At the transition-state theory on rev-vdW-DF2//r²SCAN+rVV10 level, the reaction HfI4 → HfI3* + I* at a full inhibitor layer of acetic acid (bound by AcOH → C2H3O2* + ½ H2; 7.4 per nm²) on bare W(110) (1.48 nm² cell, gas at 10 Pa) (remark: not checked against measurements; from a constrained structure, not a true saddle; the final products' energy is unknown; with estimated vibrations) shows a log₁₀ of the net reaction rate per surface site (s⁻¹) at 150 °C, side reactions ignored of -49.4, a log₁₀ of the net reaction rate per surface site (s⁻¹) at 250 °C, side reactions ignored of -40.4 and a log₁₀ of the net reaction rate per surface site (s⁻¹) at 350 °C, side reactions ignored of -34.2.